Simulation summary

## PtTe in R-3m, As substituting for Te, 1 in 14
r2SCAN+rVV10+SOC results
DOS within ~0.4 eV of E_F: 0.437 states/eV per atom